1. rutile (TiO$_2$), palladium substitutional on titanium, net spin 1 μB at charge +1 and 0 μB at charge 0: hybrid DFT (HSE06) (remark: the same atoms are lower as another defect; depends on the cell's size) mass-weighted atomic displacement between the relaxed +1 and 0 charge states 2.97 amu^½ Å, max. atomic displacement, +1/0 0.21 Å
2. zinc-blende GaP, pair made of a nitrogen substitutional on phosphorus and the phosphorus vacancy, charge 0, spin 1/2, about C1 symmetry, nucleus: Ga with 3 P at 2.38 to 2.48 Å, 3.94 Å from the atom with the most spin: hybrid DFT (HSE06) (remark: this charge is never the stable one) net spin within the atom's Voronoi cell 0.077 electrons, site-projected net spin of s character (PAW sphere) 0.032 electrons, net p-electron spin within the atom's projector augmented-wave sphere 0.033 electrons, N$_d$↑ − N$_d$↓ in the atom's PAW sphere 0.002 electrons
3. amorphous Ga-Zn oxide (Ga:Zn = 5:1), O atom (neighbours Ga at 1.87 Å (which has 4 O), Ga at 1.89 Å (4 O), Ga at 2.03 Å (5 O), Zn at 2.49 Å (5 O)), defect-free, quenched sample 8: r2SCAN ΔSCF (remark: not checked against measurements; a learned potential made the glass) O 1s core-level binding energy shift relative to the O average in the defect-free film 0.02 eV
4. bare cubic bixbyite In$_2$O$_3$(111), band of the Hf-O stretch of O bonded to Hf and two In (one mode per cell) at the reacting site after the step HfCl4 → HfCl3* + Cl*, 1.8 nm² cell: r2SCAN+rVV10 (remark: not checked against measurements; the product may have lower forms) IR band intensity per simulation cell (electric field along the surface normal) 130 km/mol
5. a shorted capacitor of wurtzite Al0.67Sc0.33N (0001) between Mo(110) electrodes, 8 cation planes thick, ordered alloy with zigzag chains of the rarer cation, bcc Mo strained to fit the film, single domain, with Ti in place of the metal of the electrode's first plane at its top interface, at the bottom electrode: RPBE on r2SCAN+rVV10 geometries (remark: the same calculation in r2SCAN+rVV10 missed its lab check; an interface reacted; includes any change in the interface's bonding) change in electron barrier height on polarisation reversal (pointing away from the electrode minus towards it) -0.40 eV
6. TiN (space group No. 225), ordered alloy with vanadium at a site fraction x = 1/8 on the titanium sublattice, neutral Ti7VN8 cell of symmetry Fm-3m, in tension along [100], other stresses relaxed: DFT (r2SCAN) elastic strain energy per atom under a tensile strain of 15% 207.6 meV atom⁻¹, elastic strain energy per atom under a tensile strain of 17.5% 255.1 meV atom⁻¹, elastic strain energy per atom under a tensile strain of 20% 301.1 meV atom⁻¹
7. Al(CH3CH(CH2)CH3)2Cp adsorbed on Al-terminated D023-ZrAl3(110): r2SCAN+rVV10//rev-vdW-DF2 (remark: the same calculation in rev-vdW-DF2 missed its lab check on binding energies; some starts fell apart, so it may be short-lived) ΔG of adsorption at 200 °C and a pressure of 10 Pa, harmonic adsorbate model 0.12 eV, ΔG of adsorption at 300 °C and a pressure of 10 Pa, harmonic adsorbate model 0.43 eV, ΔG of adsorption at 400 °C and a pressure of 10 Pa, harmonic adsorbate model 0.72 eV
8. loss of one F atom from adsorbed MoF$_6$ to the Mo(110) surface, leaving MoF$_5$* and F*, at a boron precoverage of 23.2 atoms per nm², 1.12 nm² cell: r2SCAN+rVV10//rev-vdW-DF2 (remark: the same calculation in rev-vdW-DF2 missed its lab check on clean surfaces' barriers; only an estimate, as no saddle converged) barrier height from the adsorbed reactant to the transition state 0.18 eV
9. As dangling bond (backed by two Ga and one As) with added NH2 near the interface of Al2O3 on As-terminated GaAs(001), 1.2 Å into the GaAs from interface 2, the lower As-terminated (001) face of GaAs against Al2O3: hybrid DFT (HSE06) (remark: one site in one model; the passivant also bonds to other atoms) total spin moment in charge state -2 0.00 Bohr magnetons
10. wurtzite AlN (space group No. 186), pair made of a germanium substitutional on aluminum and a sulfur substitutional on nitrogen, charge -1, spin 1/2, about Cs symmetry, nucleus: Ge with 2 N at 2.00 Å, 1 S at 2.52 Å and 2 Al at 2.58 Å, part of the defect and with the most spin: hybrid DFT (HSE06) ⁷³Ge quadrupolar coupling constant 67.5 MHz, asymmetry of the EFG tensor 0.30, net spin within the atom's Voronoi cell 0.412 electrons, site-projected net spin of s character (PAW sphere) 0.029 electrons, net p-electron spin within the atom's projector augmented-wave sphere 0.254 electrons, N$_d$↑ − N$_d$↓ in the atom's PAW sphere 0.005 electrons
11. 4H-SiC, pair made of a beryllium substitutional on silicon and a scandium substitutional on silicon, in its lowest form at each charge: DD-r2SCAN (remark: not checked against measurements) lowest of the three principal elastic dipole components, charge -2, Fermi level pinned to the VBM (positive = lattice dilation) 8.4 eV, middle principal elastic dipole moment at charge -2, Fermi level at VBM (sign convention: positive expands the crystal) 13.2 eV, maximum principal elastic dipole, charge -2, E$_F$ − E$_{VBM}$ = 0 (positive for expansion) 13.9 eV
12. the reaction CHCOH* → CCOH* + H* on Ir(100): harmonic transition-state theory on rev-vdW-DF2 (remark: this method missed its lab check on barriers) log10(k$_1$/s⁻¹), forward step, T = 200 °C 2.8, log10(k$_1$/s⁻¹), forward step, T = 300 °C 4.7, log10(k$_1$/s⁻¹), forward step, T = 400 °C 6.0, log10 of the reverse rate constant in s⁻¹ at 300 °C, per site at unit coverages 6.6, base-10 logarithm of the reactive sticking coefficient at 300 °C 0.0
13. bulk GaF3 (space group R-3c), etch reaction GaF3(s) + 2 HBr(g) → GaFBr2(g) + 2 HF(g): ωB97M-V//r2SCAN+rVV10 (remark: only r2SCAN+rVV10 has a lab check's verdict) overall reaction energy per atom removed 1.66 eV
14. 2H-WS$_2$, pair made of a carbon substitutional on sulfur and the sulfur vacancy, 2H polytype, at the measured lattice, charge 0, C3v symmetry, atom: the defect's C, with 3 W as neighbours: DFT (r2SCAN) largest wavenumber from the one-atom partial Hessian (rest of the lattice frozen) 773 cm-1, single-atom vibrational frequency along the axis of intermediate stiffness with all other atoms frozen 768 cm-1, lowest principal Einstein frequency of the atom with the rest of the lattice held fixed 526 cm-1
15. bare c(4×4)β-reconstructed AlAs(001) surface, reaction AsH2C(CH3)3(g) → AsHC(CH3)3* + H* (dissociative adsorption) at the two atoms of one dimer (bare As and bare As), the dimer is the middle one of its block, 1.28 nm² cell: r2SCAN+rVV10 (remark: this method missed its lab check on barriers; other bonds change too) backward reaction barrier 0.50 eV
16. amorphous InGaZnO_x (In/Ga/Zn molar ratio 5/1/3), O atom (bonded to 2 In and 2 Zn; 2.68 Å from the defect) at an O vacancy holding one H (charge -1; as H on metal; the missing O was bonded to 1 In, 1 Ga and 1 Zn; nearest metals Zn at 1.5 Å, In at 2.1 Å, Ga at 2.5 Å, Zn at 3.3 Å and Zn at 3.4 Å): DFT (r2SCAN) (remark: such values missed their lab check; a learned potential made the glass; it may ionize in a larger cell; metals trap two of the electrons, and in HSE06 such forms are almost never as stable as charge +1) NQCC C_Q for ¹⁷O 2.64 MHz, asymmetry η$_Q$ of the quadrupole coupling tensor 0.54
17. the aqueous cleavage of the Ti-N bond of Ti(OOH)(OH)2-NHTi(OH)3 (a cluster model of titanium nitride in peroxide) by HF, 3 further explicit waters, etchant at 1 mol/L, a path on which the metal first binds the new group: ωB97M-V/SMD//B3LYP-D4 (remark: this method missed its lab check; the metal has fewer neighbors than in many solids, so may react far more easily than its film; the metal may hold too few waters; ωB97M-V's barriers on metals are below measured ones; forms with a further bridge, which can be much lower, were left out) gas-phase ΔE$_{el}$ part of the activation Gibbs energy at 25 °C -9.1 kJ mol⁻¹, implicit solvation contribution to the free energy barrier at 25 °C 49.3 kJ mol⁻¹, ZPE part of the Gibbs barrier (25 °C) -17.5 kJ mol⁻¹, thermal enthalpy contribution to the Gibbs free energy of activation at 25 °C -1.1 kJ mol⁻¹, entropy correction (-TΔS) to the Gibbs activation energy at 25 °C 2.3 kJ mol⁻¹
18. reaction Ti(N(CH3)2)2Cl2* → Ti(N(CH3)2)2Cl* + Cl* on Si-terminated C54-TiSi2(111) precovered with 8.8 Cl per nm², 1.36 nm² cell: RPBE//rev-vdW-DF2 (remark: the barrier may be too high, as the path starts above the reactants' lowest state; the saddle has no imaginary mode on a rigid slab; the surface itself rearranges; counts from the reactant's rearranged layer; the top may be too high, as its layer is in a higher form than the reactant's; the search may have missed a lower arrangement of the layer; may include a further rebuilding of the surface) apparent activation barrier, referenced to the gas-phase reactant 3.67 eV
19. ZrHfO$_4$ (space group No. 4), chromium at an interstitial site, an ordered alloy: hybrid DFT (HSE06) (remark: a lower state may be missing; this method missed its lab check on levels) 0–0 transition energy for hole capture starting from charge state +2 3.54 eV, structural relaxation energy after a defect of charge +2 captures a hole 1.04 eV, mean phonon energy ħω for hole capture at q = +2 65 meV, HR factor S, lower limit (h⁺ capture, charge state +2) 15.8, classical nonradiative hole-trapping barrier (defect charge +2 before capture) 1.52 eV, emission maximum assuming radiative hole capture by a center of charge +2 2.51 eV
20. InGaZnO$_4$ (amorphous, surface OH: 6.9 nm⁻²), band of the Si-H stretch of SiH3 bonded to O (the 2nd highest in wavenumber of 3 such; one mode per cell) at the reacting site after the step O-H* + SiH3(NiPr2) → O-SiH3* + HNiPr2, 1.2 nm² cell: rev-vdW-DF2 (remark: not checked against measurements; one small patch, and a learned potential made the glass; the product may have lower forms) IR band intensity per simulation cell (electric field along the surface normal) 27 km/mol
21. SiH3N(CH3)2 adsorbed on Ni/Si-terminated NiSi(111) precovered with 1.9 (EtCp) per nm², 1.54 nm² cell: r2SCAN+rVV10//rev-vdW-DF2 (remark: the same calculation in rev-vdW-DF2 missed its lab check on clean surfaces; an adsorbed state may be short-lived; it may split as it lands; the clean surface's cell may differ in width) ΔE$_{ads}$ relative to the clean surface (positive = weaker adsorption) 0.50 eV
22. wurtzite GaN, pair made of a lithium substitutional on gallium and an oxygen substitutional on nitrogen, charge 0, spin 1/2, about Cs symmetry, nucleus: N with 4 Ga at 1.95 to 1.96 Å, 2.99 Å from the atom with the most spin, mean of 2 alike: hybrid DFT (HSE06) net p-electron spin within the atom's projector augmented-wave sphere 0.033 electrons
23. H$_2$PO$_4$⁻-mediated Mo–O bond scission in the MoO$_3$ model cluster MoO$_2$(OH)-OMoO$_2$OH in water, 3 further explicit waters, etchant at 1 mol/L, a path on which the metal first binds the new group: LC-ωPBE-D3(BJ)/SMD//B3LYP-D4 (remark: this method missed its lab check; includes the metal's uptake of water; the metal may hold too few waters; forms with a further bridge, which can be much lower, were left out) Gibbs free energy of the first intermediate (bond intact, new non-water ligand on the metal) relative to the separated reactants at 25 °C -46.3 kJ mol⁻¹, G$_{rel}$ of the 2nd TS (H transfer, 25 °C, reference: reactants at infinite separation) -13.9 kJ mol⁻¹, G(INT2) − G(separated reactants) at 25 °C (bond intact, new non-aqua ligand on the metal) -37.9 kJ mol⁻¹, G$_{rel}$ of the 3rd TS (Mo-O bond-breaking step, T = 25 °C, zero at isolated reactants) -12.4 kJ mol⁻¹
24. NbAl3 (space group I4/mmm), Sb on Al's site, the lowest of the inequivalent sites, rich limits set by the pure elements or spontaneous vacancies, ignoring other compounds: PBEsol on r2SCAN geometries (remark: not checked against measurements) Sb impurity formation energy in the Nb-rich limit, referenced to bulk Sb 0.47 eV, Sb impurity formation energy in the Al-rich limit, referenced to bulk Sb 1.04 eV